Computed values

We ran r²SCAN+rVV10 on Tl4BaSnTe4 [R-3m] and found that its volume is 35.8 Å³/atom. We ran DFT-r2SCAN on CeOF2 [P63/mmc] and found that its bulk modulus is 170 GPa. We ran DFT-r2SCAN on triclinic Fe2NaO4 [P-1] and found that its density is 4.00 g/cm³ and its cohesive energy is 4.72 eV/atom. We ran DFT-r2SCAN on orthorhombic AuLaAs2 [Pnma] and found that its density is 8.83 g/cm³, its energy above competing phases is 9 meV/atom, its cohesive energy is 4.20 eV/atom and its states at Fermi level is 0.12 per eV per atom. We ran the learned potential PET-OMATPES on trigonal BeFeK2H6 [P-3m1] and found that its height above the crystal of the lowest other structure found, in a learned potential at its own relaxed structures is -2 meV per atom. We ran DFT-HSE06 on monoclinic NbIBr3 [Cc] and found that its computed least direct gap is 0.98 eV. We ran DFT-HSE06 on monoclinic AgLuF4 [Cm] and found that its computed least direct gap is 4.46 eV and its density is 7.77 g/cm³. When monoclinic VF4 [P21/c] is calculated with r²SCAN+U, the density is 3.30 g/cm³ and the energy above competing phases is -30 meV/atom. When it is measured, the density is 3.15 g/cm³ (293 K, pyknometry). When NiThTe [Pnma] is calculated with r²SCAN+rVV10, the net moment is 0.00 μB/atom. We ran r²SCAN+rVV10 on Y8P3I8 [P2/m] and found that its energy of formation is -1.61 eV/atom. When rhombohedral Co4Sb2O7 [R3m] is calculated with r²SCAN+U, the largest atomic moment is 2.54 μB, the magnetisation is 0.00 T and the lead of parallel spins over the best other order is -50 meV per magnetic atom. We ran r²SCAN+U on monoclinic MoF5 [C2/m] and found that its net moment is 0.00 μB/atom.